Calculated properties

[rev-vdW-DF2//r2SCAN+rVV10] (0001) surface of cobalt with one adatom, reaction Co(tfac)2* → Co(tfac)2(g) (tfac = trifluoroacetylacetonate) at the added Co atom (originally bonded to 3 Co), 1.31 nm^2 surface supercell (remark: not checked against measurements; another spin state is close in energy; crowded by its periodic images): energy cost of releasing the etch product from the surface into the gas phase = 2.98 eV
[r²SCAN] Si at the (20-21)[1-210] symmetric tilt grain boundary in hcp Ru, one solute atom per 0.72 nm² (remark: only its sign was checked against measurements; the host has moments that may be an artifact): Δ(2γ_int) per solute atom in the Rice-Wang model, solute at its most stable site on either fracture surface (negative = embrittling) = -0.92 eV, change in work of separation per unit area (solute at its most stable site on either fracture surface) = -0.21 J/m²
[LDA] wurtzite AlN alloyed with Mg and Ta at 25% and 12.5% of the cation sites, respectively, stress-free, Al₃₀Mg₁₂Ta₆N₄₈ SQS supercell, one configuration (remark: not checked against measurements): cell parameter a = 3.201 Å, unit-cell edge c = 5.003 Å
[ωB97M-V//ωB97X-D3(BJ)] gas-phase reaction ZnCl₂⁻ → ZnCl⁻ + Cl (remark: not checked against measurements): D(0 K) = 3.34 eV
[HSE06 on r2SCAN geometries] amorphous In₂O₃, In atom (bonded to 6 O at 2.03 to 2.32 Å), sample 2, generated by quenching, no defect introduced (remark: such values missed their lab check, which had only other elements; a learned potential made the glass): quadrupole coupling constant C_Q of ¹¹⁵In = -273 MHz
[rev-vdW-DF2] CHCCHC on Rh(111): smallest bond length between C of the adsorbate and Rh of the surface = 1.95 Å, longest C-C bond length in the adsorbate = 1.44 Å, internal C-H bond length of the adsorbate = 1.09 Å
[B3LYP-D4/C-PCM with no outer waters] aqueous [CrO₂(O₂)(OH)]⁻ ion, roughly trigonal bipyramidal, singlet, ligand bound by 2 O; ligand, in any protonation state: peroxide: O-H bond distance (most positive H) = 0.971 Å, ZPE = 66.8 kJ mol⁻¹, CN_Cr = 5
[r2SCAN+rVV10//rev-vdW-DF2] CH₃NH₂(ads) → CH₃NH(ads) + H(ads) on Si-terminated PtSi(011) (axes b < a < c) (remark: the same calculation in rev-vdW-DF2 missed its lab check): forward activation barrier from the adsorbed reactant = 0.97 eV, apparent activation barrier, referenced to the gas-phase reactant = -0.79 eV
[rev-vdW-DF2 on r2SCAN+rVV10 geometries] hydrogenated amorphous silicon carbonitride (a-SiCN:H, 39 at.% H, Si₃₆N₂₂C₂₈H₅₄ cell), one H2 molecule, most stable site in a single supercell, center 2.32 Å from the nearest unperturbed host atom, shortest guest–host distance d(H–H) = 2.29 Å (remark: not checked against measurements; the glass is a bond-switching model): dissolution energy (referenced to the free gas, negative if favorable) = -0.11 eV
[r2SCAN ΔSCF on r2SCAN+rVV10 geometries] clean (110)-oriented GaAs surface, O atom (in O2; bonded to O, and to As of the surface) of reacted O3 (split into O2 (on As and Ga) and O (on Ga)), 0.74 nm⁻² coverage (remark: not checked against measurements; other products may be lower; less sure, as electrons probably drifted into a level that the hole pulls down): O 1s core-level shift with respect to O bound to another O in gaseous O₃ = -5.20 eV, core-hole screening component of the O 1s XPS shift relative to O-bonded O in gaseous O₃ = -4.14 eV
[RPBE] monoclinic CuAl [C2/m], point defect V(Al), cell_angle_beta 125 (remark: the same calculation in r2SCAN missed its lab check on diffusion in compounds; its lowest form is Cu vacancy plus Cu on Al's site): effective energy of formation of the defect at 300 °C, stoichiometric crystal = 0.68 eV
[transition-state theory on optB88-vdW//r2SCAN+rVV10] bare platinum(111), reaction Ru(tmm)(CO)3 → Ru(tmm)(CO)2* + CO* (Ru(tmm)(CO)3 = tricarbonyl(trimethylenemethane)ruthenium) at a full inhibitor layer of aniline (bound by aniline → aniline*; 1.8 per nm²), cell footprint 1.67 nm², gas pressure set to 10 Pa (remark: not checked against measurements; from a constrained structure, not a true saddle; the inhibitors move aside, over an unknown barrier; the top may be a constrained point on the way into the layer; with estimated vibrations): log10 of the net rate per site in s⁻¹ at 150 °C, for this reaction in the absence of competing ones = -1.0, log10 of the net rate per site in s⁻¹ at 250 °C, for this reaction in the absence of competing ones = -1.1, log10 of the net rate per site in s⁻¹ at 350 °C, for this reaction in the absence of competing ones = -1.2
[HSE06 (relaxed in HSE06)] substitutional N at the O site in a-InGaZnO with In:Ga:Zn = 1:3:2, O site originally coordinated by Ga (1.87 Å) and two In (2.07 and 2.07 Å) (remark: a learned potential made the glass; not checked against measurements, and a related check on crystals missed; one site in one model): U_eff = 1.30 eV
[RPBE//rev-vdW-DF2] SiH2Br2 adsorbed on W(110) (remark: the same calculation in rev-vdW-DF2 missed its lab check on binding energies; some starts fell apart, so it may be short-lived): harmonic Gibbs free energy of adsorption at 10 Pa and 200 °C = -0.56 eV, harmonic Gibbs free energy of adsorption at 10 Pa and 300 °C = -0.30 eV, harmonic Gibbs free energy of adsorption at 10 Pa and 400 °C = -0.04 eV
[r2SCAN-D4//ωB97X-D3(BJ)] gaseous MoI3, name: molybdenum triiodide (remark: not checked against measurements): vertical ionization potential = 7.96 eV, adiabatic ionization energy = 8.04 eV, adiabatic electron affinity = 2.82 eV
[r²SCAN] amorphous InGaZnO4, O atom (bonded to 4 Zn; 3.23 Å from the defect) at interstitial H (charge -1; as a hydroxyl; nearest metals In at 2.5 Å, In at 2.5 Å, In at 2.6 Å, Zn at 2.9 Å and Ga at 3.1 Å) (remark: such values missed their lab check; a learned potential made the glass; metals trap two of the electrons, and in HSE06 such forms are almost never as stable as charge +1; includes a lasting rearrangement of the glass): ¹⁷O quadrupole coupling C_Q (eQV_zz/h) = 2.37 MHz, η_Q = 0.68